Computed values

Ga2Al2N3P (P3m1), sulfur substitutional on phosphorus, 1 out of 4 / rSCAN / density of states within about 0.4 eV of the Fermi level: 0.099 states/eV per atom